When N_1 on Ir(111) is calculated with PBEsol (remark: not checked against measurements), the E_ad, free-atom reference (negative for exothermic adsorption) is -5.782 eV. We ran r2SCAN+rVV10 on Si_1 on Mo(110) (remark: not checked against measurements) and found that its E_ad, free-atom reference (negative for exothermic adsorption) is -5.824 eV.